First-principles data

1. hexagonal LiPd6Si4 in P-6m2: r2SCAN meta-GGA average Bader charge of Li 0.89 e, average Bader charge of Pd -0.57 e, average Bader charge of Si 0.63 e
2. tetragonal YRuRhGe2 in I-4m2: r2SCAN meta-GGA average Bader charge of Y 1.79 e, average Bader charge of Ru -0.64 e, average Bader charge of Rh -0.78 e, average Bader charge of Ge -0.19 e
3. orthorhombic Rb2ZrSeS2 in Cmcm: r2SCAN+rVV10 average Bader charge of Rb 0.82 e, average Bader charge of Zr 2.07 e, average Bader charge of Se -1.20 e, average Bader charge of S -1.26 e
4. PbMgMnBr6 in P-31c: r2SCAN+U+rVV10 average Bader charge of Pb 1.25 e, average Bader charge of Mg 1.71 e, average Bader charge of Mn 1.37 e, average Bader charge of Br -0.72 e